Simulation summary

tetragonal LaIr2AlSi (space group I4mm, No. 107) by PBE => cell volume per atom 18.5 Å³/atom